DFT results

Q: What does r2SCAN give for Ba2SnTiO6 (P4mm) (+3% shear strain between [001] and [100]) (remark: doubtful)?
A: The m_h* (harmonic average over directions) is 1.163 m_e.

Q: What does GLLB-SC give for a two-dimensional crystal of ordered Bi2S1.5Te1.5 (+1.6% biaxial strain in its plane)?
A: The calculated VBM–CBM gap is 1.04 eV.

Q: What does PBEsol give for TaNb2C3 (Immm)?
A: The density of states within about 0.2 eV of the Fermi energy is 0.339 states/eV per atom.

Q: What does PBEsol give for AgCrS2 (R3m)?
A: The ΔE_f is -0.49 eV atom⁻¹.

Task: estimate the PBEsol result for a two-dimensional crystal of lead iodide (+1% biaxial strain in its plane).
Answer: ionization energy 6.37 eV

Task: estimate the PBEsol result for InGaN2 (P-4m2) (+1% uniaxial strain along [100]).
Answer: volume per atom 13.4 Å^3/atom

Task: estimate the PBE result for MoCrO4 (Cmmm).
Answer: lattice constant a 6.544 Å

Task: estimate the MACE-MPA-0 (machine-learned potential) result for Cd4SnSiO8 (F-43m).
Answer: G_H 35.04 GPa, aggregate Young's modulus Y (VRH) 96.06 GPa, single-crystal elastic constant C11 166.5 GPa, single-crystal elastic constant C12 102.5 GPa, single-crystal elastic constant C44 37.20 GPa and Poisson's ratio ν_H in the Hill approximation 0.371

Task: estimate the GFN1-xTB (tight binding) result for ordered PbSe0.5Te0.5 (Pmc2_1) (-1.5% biaxial strain in the (100) plane).
Answer: volume per atom 28.8 Å^3/atom

Q: What does PET-MAD-S 1.6 (machine-learned potential) give for ordered Mg0.25Cd0.25Hg0.5S (Pmm2)?
A: The G_H is 14.63 GPa, the aggregate Young's modulus Y (VRH) is 40.42 GPa, the Poisson's ratio ν_H in the Hill approximation is 0.381, the polycrystalline P-wave velocity is 3.713 km s⁻¹, the transverse acoustic velocity v_T in polycrystalline form is 1.628 km s⁻¹ and the θ_D from elastic constants is 187.1 K.

Q: What does r²SCAN+D3(BJ) give for SnSSe (P3m1) (P3m1 order with 40% unlike pairs)?
A: The ΔE_f is -0.50 eV atom⁻¹.

Q: What does PBE give for a sheet of RuOCl2 (+2% biaxial strain in its plane)?
A: The average distance from each atom to its closest neighbor is 2.143 Å, the geometric thickness (center to center of the outermost atoms) is 3.171 Å, the smallest first-neighbour distance of chlorine is 2.413 Å and the largest Cl–ligand distance in the first coordination shell is 2.413 Å.

Task: estimate the r2SCAN result for Sc2GaN3 (Immm) (remark: doubtful: it includes the strain energy of another functional's geometry).
Answer: ΔE_f -1.49 eV atom⁻¹

Q: What does HSE06@PBE give for a sheet of Ge2NCl?
A: The ionization energy is 4.99 eV.

Task: estimate the PET-MAD-S 1.6 (machine-learned potential) result for ordered WTaGe1.5Si2.5 (Pm).
Answer: bulk modulus B 168 GPa

Q: What does PBE give for Si2CN4 (Aea2) (-1% biaxial strain in the (001) plane) (remark: doubtful)?
A: The m_h* (harmonic average over directions) is 2.005 m_e.